{"compound": "LiLa5Si4ON10", "space_group": "P1", "method": "Meep, on r²SCAN with the gap of HSE06", "wire-grid extinction ratio at 193 nm [dB]": 37.8, "wire-grid transmittance at 193 nm [%]": 24}
{"compound": "stannite Cu2HgSiTe4", "space_group": "I-42m", "method": "Meep, on r²SCAN+rVV10 with the gap of HSE06", "wire-grid extinction ratio at 193 nm [dB]": 24.4, "wire-grid transmittance at 193 nm [%]": 29}
{"compound": "HfTaC2 (hafnium tantalum carbide)", "space_group": "R-3m", "method": "Meep, on r²SCAN", "wire-grid extinction ratio at 193 nm [dB]": 27.1, "wire-grid transmittance at 193 nm [%]": 29}
{"compound": "Mg3WN4 (magnesium tungsten nitride)", "space_group": "Pmn21", "method": "Meep, on r²SCAN with the gap of HSE06", "wire-grid extinction ratio at 193 nm [dB]": 36.9, "wire-grid transmittance at 193 nm [%]": 22}
{"compound": "Sb3Te2", "space_group": "R-3m", "method": "Meep, on r²SCAN+rVV10", "wire-grid extinction ratio at 193 nm [dB]": 13.9, "wire-grid transmittance at 193 nm [%]": 25}
{"compound": "HfTiInN (hafnium titanium indium nitride)", "space_group": "P-3m1", "method": "Meep, on r²SCAN", "wire-grid extinction ratio at 193 nm [dB]": 17.8, "wire-grid transmittance at 193 nm [%]": 28}
{"compound": "Cr6Re7", "space_group": "R-3m", "method": "Meep, on r²SCAN", "wire-grid extinction ratio at 193 nm [dB]": 18.0, "wire-grid transmittance at 193 nm [%]": 42}
{"compound": "MgSc2O4 (magnesium scandium oxide)", "space_group": "Cmce", "method": "Meep, on r²SCAN with the gap of HSE06", "wire-grid extinction ratio at 193 nm [dB]": 6.6, "wire-grid transmittance at 193 nm [%]": 54}
{"compound": "monoclinic Gd2Mo3O12", "method": "Meep, on r²SCAN+U with the gap of HSE06", "wire-grid extinction ratio at 193 nm [dB]": 45.1, "wire-grid transmittance at 193 nm [%]": 28}
{"compound": "hexagonal FeGe", "space_group": "P6/mmm", "method": "Meep, on r²SCAN", "wire-grid extinction ratio at 193 nm [dB]": 20.4, "wire-grid transmittance at 193 nm [%]": 33}
{"compound": "BiNiSe (bismuth nickel selenide)", "space_group": "F-43m", "method": "Meep, on r²SCAN+rVV10", "wire-grid extinction ratio at 193 nm [dB]": 13.1, "wire-grid transmittance at 193 nm [%]": 26}
{"compound": "C12A7 electride (Ca6Al7O16)", "method": "Meep, on r²SCAN", "wire-grid extinction ratio at 193 nm [dB]": 2.1, "wire-grid transmittance at 193 nm [%]": 83}
{"compound": "K2Er2B2SeO10", "space_group": "P21/c", "method": "Meep, on r²SCAN with the gap of HSE06", "wire-grid extinction ratio at 193 nm [dB]": 2.7, "wire-grid transmittance at 193 nm [%]": 81}
{"compound": "CuV2O6", "space_group": "P-1", "method": "Meep, on r²SCAN with the gap of HSE06", "wire-grid extinction ratio at 193 nm [dB]": 42.1, "wire-grid transmittance at 193 nm [%]": 26}
{"compound": "Ga4Te (gallium telluride)", "space_group": "I4/m", "system": "gap: HSE06, wavelength: 193, period: 100, width: 30, height: 300", "method": "Meep, on r²SCAN+rVV10", "wire-grid extinction ratio at 193 nm [dB]": 10.3, "wire-grid transmittance at 193 nm [%]": 20}
{"compound": "PdAuTe4 (palladium gold telluride)", "space_group": "P2/m", "method": "Meep, on r²SCAN", "wire-grid extinction ratio at 193 nm [dB]": 16.5, "wire-grid transmittance at 193 nm [%]": 26}
{"compound": "Ba-Au-In-Sn compound BaAuIn2Sn", "space_group": "I4mm", "method": "Meep, on r²SCAN+rVV10", "wire-grid extinction ratio at 193 nm [dB]": 6.6, "wire-grid transmittance at 193 nm [%]": 23}
{"compound": "BiPtTe (bismuth platinum telluride)", "space_group": "P213", "method": "Meep, on r²SCAN+rVV10", "wire-grid extinction ratio at 193 nm [dB]": 16.0, "wire-grid transmittance at 193 nm [%]": 28}
{"compound": "orthorhombic CaSnO3", "method": "Meep, on r²SCAN with the gap of HSE06", "wire-grid extinction ratio at 193 nm [dB]": 10.4, "wire-grid transmittance at 193 nm [%]": 54}
{"compound": "Fe6CoGe (iron cobalt germanide)", "space_group": "R-3m", "method": "Meep, on r²SCAN", "wire-grid extinction ratio at 193 nm [dB]": 19.8, "wire-grid transmittance at 193 nm [%]": 27}
{"compound": "DyHg6", "space_group": "P4/mmm", "method": "Meep, on r²SCAN", "wire-grid extinction ratio at 193 nm [dB]": 3.0, "wire-grid transmittance at 193 nm [%]": 17}
{"compound": "Pt-Cd-Bi compound PtCdBi", "space_group": "F-43m", "system": "gap: HSE06, wavelength: 193, period: 100, width: 30, height: 150", "method": "Meep, on r²SCAN", "wire-grid extinction ratio at 193 nm [dB]": 12.4, "wire-grid transmittance at 193 nm [%]": 27}
{"compound": "Co-Ga compound Co5Ga6", "space_group": "Immm", "system": "gap: HSE06, wavelength: 193, period: 100, width: 30, height: 150", "method": "Meep, on r²SCAN", "wire-grid extinction ratio at 193 nm [dB]": 25.2, "wire-grid transmittance at 193 nm [%]": 35}
{"compound": "Na2UO4 (sodium uranium oxide)", "space_group": "Pbam", "system": "gap: G0W0, wavelength: 193, period: 100, width: 30, height: 150", "method": "Meep, on r²SCAN with the gap of G₀W₀@r²SCAN", "wire-grid extinction ratio at 193 nm [dB]": 9.3, "wire-grid transmittance at 193 nm [%]": 57}
{"compound": "C14 Laves phase DyMg2", "space_group": "P63/mmc", "method": "Meep, on r²SCAN", "wire-grid extinction ratio at 193 nm [dB]": 3.6, "wire-grid transmittance at 193 nm [%]": 25}
{"compound": "Ca-Rh-Ga compound Ca3Rh4Ga4", "space_group": "I-43m", "system": "gap: HSE06, wavelength: 193, period: 100, width: 30, height: 150", "method": "Meep, on PBEsol", "wire-grid extinction ratio at 193 nm [dB]": 14.1, "wire-grid transmittance at 193 nm [%]": 25}
{"compound": "BaInAs (barium indium arsenide)", "space_group": "Pnma", "method": "Meep, on r²SCAN+rVV10", "wire-grid extinction ratio at 193 nm [dB]": 12.1, "wire-grid transmittance at 193 nm [%]": 26}
{"compound": "Co21B6Sb2", "space_group": "Fm-3m", "method": "Meep, on r²SCAN", "wire-grid extinction ratio at 193 nm [dB]": 23.0, "wire-grid transmittance at 193 nm [%]": 29}
{"compound": "Fe3V(PO4)4", "space_group": "Pm", "method": "Meep, on r²SCAN+U with the gap of HSE06", "wire-grid extinction ratio at 193 nm [dB]": 7.5, "wire-grid transmittance at 193 nm [%]": 50}
{"compound": "Sr-Au compound Sr3Au11", "space_group": "Immm", "method": "Meep, on r²SCAN", "wire-grid extinction ratio at 193 nm [dB]": 10.5, "wire-grid transmittance at 193 nm [%]": 23}
{"compound": "Ba-Au-Ga compound Ba4Au3Ga", "space_group": "Pmm2", "method": "Meep, on r²SCAN+rVV10", "wire-grid extinction ratio at 193 nm [dB]": 5.9, "wire-grid transmittance at 193 nm [%]": 19}
{"compound": "Co24Pt5", "space_group": "I-43m", "system": "gap: HSE06, wavelength: 193, period: 100, width: 30, height: 150", "method": "Meep, on PBEsol", "wire-grid extinction ratio at 193 nm [dB]": 12.6, "wire-grid transmittance at 193 nm [%]": 25}